Crystal	Symmetry	Method	Lowest Γ-point phonon frequency excluding acoustic modes (imaginary reported as negative) [1/cm]
AuGe2LaPd	P4/nmm	DFT (PBEsol)	48.90
C5TaTi4	I4/m	DFT (PBEsol)	212.4
CoHfSi	P4/nmm	SevenNet-l3i5 (machine-learned potential)	96.03
Rh3Ni4	I4/mmm	DFT (PBEsol)	86.48